Calculated properties

compound  system  functional  remark  result
RuCl4 on H-precovered (12.3 H/nm²) Ru/Si-terminated CsCl-type RuSi(110)  0.97 nm² cell  rev-vdW-DF2  the surface itself rearranges; the layer rearranges into a higher form than its reference, and a lower one may exist  shortest Ru-Si distance (adsorbate Ru, surface Si) 2.30 Å; shortest bond between an Ru atom of the adsorbate and an Ru atom of the surface 2.90 Å; shortest Cl-Ru distance (adsorbate Cl, surface Ru) 2.51 Å; maximum Ru-Cl bond length within the adsorbate 2.37 Å
amorphous InGaZnO$_4$ with 6.9 OH/nm²  band of the O-H stretch of hydrogen-bonded OH bonded to Ga and In (one mode per cell) at the reacting site before the step O-H* + WF6 → O-WF5* + HF, 1.2 nm² supercell  r2SCAN+rVV10  such values missed their lab check in r2SCAN+rVV10; one small patch, and a learned potential made the glass; rough for a hydrogen-bonded group  ν$_{anh}$ (Morse estimate) 3111 1/cm
bare MgO(100)  C atom (bonded to 3 H and N; one of 8 alike) of intact adsorbed Sn(NMe2)4, coverage 0.71 per nm²  PBEsol ΔSCF on r2SCAN+rVV10 geometries  its lab check passed, but had no case like this  BE(C 1s) relative to E$_{vac}$ of the surface prior to adsorption (single-line experimental calibration) 290.14 eV
second transition state in the aqueous oxidation of the Si-H bond of Si(OH)3-H by H2O2 with HCl  3 further explicit waters, etchant at 1 mol/L, its parts already together, multistep oxidation; at this point: H-O forms, Si-H breaks, O-O breaks and 2 H transfers  ωB97M-V/SMD//B3LYP-D4  -  Wiberg bond order between the central Si and the leaving H 0.60; q$_{IAO}$(central Si) 1.70 e; IAO partial charge of the leaving hydrogen atom -0.19 e
monoclinic ZrO$_2$  H-Ta pair ($\mathrm{H_{i}}$–$\mathrm{Ta_{Zr}}$), charge +1, spin 1/2, about C1 symmetry, nucleus: Zr with 7 O at 2.05 to 2.25 Å, 3.4 Å from the atom with the most spin  DD-PBE0 on HSE06 geometries  hardly checked against measurements for such a metal; this charge is never the stable one; the isotropic part lacks core polarization  b(⁹¹Zr) (axial hf coupling, A∥ = a + 2b) 0.56 MHz
initial complex formed between Zn(C$_2$H$_5$)(OH) and H$_2$O in the gas phase before protolytic cleavage to Zn(OH)$_2$ and C$_2$H$_6$  singlet state  r2SCAN-D4//ωB97X-D3(BJ)  not checked against measurements  H − H(separated reactants) at 298 K -46.9 kJ mol⁻¹
gas-phase dissociative ionization e⁻ + YCl3(OMe2) → YCl2(OMe2)⁺ + Cl + 2 e⁻  -  CCSD(T)//ωB97X-D3(BJ)  not checked against measurements  minimum energy thermochemically required for the reaction at 0 K 11.09 eV
4H-SiC  Mg-B pair ($\mathrm{Mg_{Si}}$–$\mathrm{B_{Si}}$), 4H polytype, charge 0, C1 symmetry, atom: the defect's B, with 4 C as neighbours  DFT (r2SCAN)  the ground state's spin is unsure  highest single-atom vibrational wavenumber with all other atoms frozen 662 1/cm; single-atom vibrational frequency along the axis of intermediate stiffness with all other atoms frozen 612 1/cm; lowest vibrational wavenumber from the single-atom partial Hessian (all other atoms frozen) 528 1/cm